[PBEsol on rescaled r2SCAN geometries] zirconium mononitride (space group Fm-3m), decohesion between adjacent (100) planes, cleaved between atomic layers 2.29 Å apart, each surface terminated by both Zr and N (remark: not checked against measurements): Griffith work of fracture after relaxation in a 1×1 in-plane cell (both fracture surfaces together) = 3.26 J m⁻², unrelaxed cleavage energy (total for both faces) = 3.72 J m⁻², maximum traction under rigid separation (estimated at the r2SCAN peak-traction opening) = 30.9 GPa